First-principles data

| Crystal | Space group | System | Method | Remark | Result |
|---|---|---|---|---|---|
| MgRuGa(100) surface | Amm2 | 14.7 Å film | r2SCAN+SOC | doubtful: it includes the strain energy of another functional's geometry | specific surface energy 1.37 J/m^2 |
| V4AgGaC2 | P-6m2 | P atom occupying a C lattice site (P(C)), 1 in 8 | BEEF-vdW | - | electronic DOS in a window of about ±0.4 eV centered on the Fermi energy 0.712 states/eV per atom |
| MgRh2 | P63/mmc | - | PET-OMAD-S (machine-learned potential) | - | incompressibility 172 GPa |
| ScHf2B6 | P-31m | W substituting for Hf, 1 in 12 | OFR2 | - | electronic DOS in a window of about ±0.4 eV centered on the Fermi energy 0.135 states/eV per atom |
| Al3In9P2Sb10 | Cm | - | r2SCAN | - | ρ 5.192 g/cm³; avg. NN distance r_NN 2.653 Å; cell parameter a 12.64 Å; unit cell dimension b 8.991 Å; c-axis length 13.48 Å; lattice parameter β (conventional cell) 90.01 degrees |
| Zr2PdAu | P4/mmm | Cd atom occupying an Au lattice site (Cd(Au)), 1 in 8 | HSE06 | - | electronic DOS in a window of about ±0.4 eV centered on the Fermi energy 0.835 states/eV per atom |
| ordered In0.375Ga0.625P | Amm2 | neutral P vacancy (V(P)) (site 2 of 5), 32-atom cell, from the pure elements | r2SCAN | - | formation energy E_f 2.89 eV |
| AuCu2Sn3(11-20) surface | R-3 | 10.9 Å film | PBEsol | - | E_vac − E_F 4.36 eV |
| YNi2Al2(100) surface | I4/mmm | 5.9 Å film | r2SCAN+rVV10 | - | specific surface energy 1.82 J/m^2 |
| PtPdSi | Pm | Ga substituting for Pt (site 1 of 3), 1 in 12 | r2SCAN | - | cell parameter a 6.459 Å; unit cell dimension b 3.487 Å; c-axis length 6.596 Å; doped-site bond distance d_avg, averaged over the 4 nearest neighbours 2.562 Å; lattice volume change on a per-atom basis 0.344 % |
| CoNi5 | Cmmm | - | r2SCAN | - | formation energy 0.00 eV/atom |
| strontium oxyorthosilicate (Sr3SiO5) | P4/ncc | - | MACE-MPA-0+D3(BJ) (machine-learned potential) | - | formation energy -3.22 eV/atom |
| MgGa2GeN4 | I-42m | - | PET-OMat-S (machine-learned potential) | - | lowest q = 0 optical phonon frequency ν_opt (minus sign if imaginary) 196.8 cm^-1 |
| RuIr3 | P4/mmm | neutral Ru vacancy, 32-atom cell | LDA | - | electronic DOS in a window of about ±0.4 eV centered on the Fermi energy 0.980 states/eV per atom |
| Hf5In2 | P-1 | Zn atom occupying an In lattice site (Zn(In)), 1 in 8 | SG4 | doubtful: it includes the strain energy of another functional's geometry | energy of substitution 0.45 eV |
| Hf2VPtN | P4/mmm | neutral Hf antisite on the vanadium site (Hf(V)), 30-atom cell, from the pure elements | LDA | doubtful: it includes the strain energy of another functional's geometry | formation energy E_f 0.02 eV |
| Nb4Cu8Al3Ga | I4/mmm | - | BEEF-vdW | - | electronic DOS in a window of about ±0.4 eV centered on the Fermi energy 0.547 states/eV per atom; ΔH_mix relative to NbCu2Al (P4/mmm) and NbCu2Ga (P4/mmm) 0.583 meV atom⁻¹ |
| Ca3Y | P4/nmm | neutral Ca vacancy (V(Ca)) (site 2 of 3), 32-atom cell, Ca-rich | HSE06 | doubtful: it includes the strain energy of another functional's geometry | formation energy E_f 1.41 eV |
| NiSn3(10-10) surface | P63/m | 12.2 Å film | HSE03 | - | E_vac − E_F 4.26 eV |
| NaPbIrH6(110) surface | F-43m | 10.4 Å film | LDA | doubtful: it includes the strain energy of another functional's geometry | specific surface energy 0.32 J/m^2 |
| Ca4CuNi | Pmn21 | - | r2SCAN | - | mean separation ⟨d⟩ between copper and its 2 closest neighbors 2.415 Å |
| ZrNbSn | I4/mmm | (100) surface, 8.0 Å film | r2SCAN+D3(BJ)-ATM | - | E_vac − E_F 4.16 eV |
| LaYAgZn | P4mm | - | PET-MAD-S 1.6 (machine-learned potential) | without LO-TO splitting | ω_max(Γ) 137 cm^-1 |
| BaWFeP2(100) surface | I-4m2 | 5.8 Å film | r2SCAN | - | electronic DOS in a window of about ±0.2 eV centered on the Fermi energy 0.456 states/eV per atom; spin polarisation in the vicinity of the Fermi level -0.41 %; largest atomic spin magnetic moment 2.634 μB |
| CrIr4(001) surface | I4/m | 9.4 Å film | r2SCAN+rVV10 | doubtful: it includes the strain energy of another functional's geometry | specific surface energy 3.16 J/m^2 |
| InGa3Al2N6 | P31m | - | HSE06 | - | calculated band gap 3.38 eV |
| PtNi2Ga | I-4m2 | - | MS-PBEl | - | electronic DOS in a window of about ±0.4 eV centered on the Fermi energy 1.153 states/eV per atom |
| FeAl6Si2 | P-62m | Ga atom occupying a Si lattice site (Ga(Si)), 1 in 6 | r2SCAN | - | cell parameter a 6.685 Å; c-axis length 3.538 Å; doped-site bond distance d_avg, averaged over the 9 nearest neighbours 2.714 Å; lattice volume change on a per-atom basis 0.529 % |
| Co2Ge3O8(100) surface | C2/m | 14.3 Å film | r2SCAN+rVV10 | doubtful: it includes the strain energy of another functional's geometry | specific surface energy 0.91 J/m^2 |
| NbCr(110) surface | Pm-3m | 10.8 Å film | MACE-MPA-0 (machine-learned potential) | - | specific surface energy 2.13 J/m^2 |
| Sr3MnN3(0001) surface | P63/m | 10.4 Å film | vdW-DF | doubtful: it includes the strain energy of another functional's geometry | specific surface energy 0.72 J/m^2 |
| antiperovskite Sr3SnO | Pm-3m | - | AM05 | - | VRH shear modulus G 37.80 GPa; VRH Young's modulus 89.34 GPa; elastic stiffness constant C11 90.37 GPa; elastic stiffness constant C12 24.97 GPa; elastic stiffness constant C44 41.64 GPa; Poisson's ratio from the Hill-averaged bulk and shear moduli 0.182 |